Calculated properties

According to RPBE on r2SCAN geometries, Co migration by the interstitial mechanism in WN in Pm-3m (remark: not checked against measurements; a lower path may be missing) has an Em (3D) of 5.29 eV and a formation energy of the highest transition state for Co migration, referenced to bulk Co of 6.54 eV. At the rev-vdW-DF2 level, the reaction Ta(CH₃NCH₂)* → Ta* + CH₃NCH₂* on Si-terminated TaSi₂(10-12) shows a Ta-N bond length in the transition state (breaking bond) of 3.07 angstrom, an abs(ν_imag) at the TS, rigid slab of 114 cm⁻¹, a net atomic Bader charges summed over the adsorbate in the transition state of -0.43 e and a ZPVE correction to the forward barrier height of -0.01 eV. According to ωB97X-D3(BJ), gaseous Ta(NtBu)Br⁺ (doublet, cation of: bromo(tert-butylimido)tantalum) has a Hirshfeld charge q(Ta) of 0.93 e, a net Hirshfeld charge on the t-butylimido ligand of 0.04 e, a Hirshfeld charge q(Br) of 0.04 e, a Hirshfeld spin density on Ta of 1.02, a NtBu spin population (Hirshfeld) of -0.03 and a Hirshfeld spin density on Br of 0.01. According to HSE06 on r2SCAN+rVV10 geometries, Al on the Hf sublattice paired with a missing O atom at the 180° ferroelectric domain wall on (010) in polar orthorhombic (Pca2₁) Hf₀.₅Zr₀.₅O₂ (tetragonal pattern maintained, in-register polar layers, cation planes alternating along the c axis, defect charge +1, sites (0, 0, 0) and (0.25, -0.25, -0.25) in nonpolar parent coordinates, O site with CN = 3, DW area per defect 53 Å²) (remark: not checked against measurements; the wall slides freely from some places; the wall is held partway through a step, so it depends on the defects' spacing; uncorrected for its images' field, which can attract the wall) has an energy of attraction between the defect and the domain wall (negative if they repel) of 0.351 eV.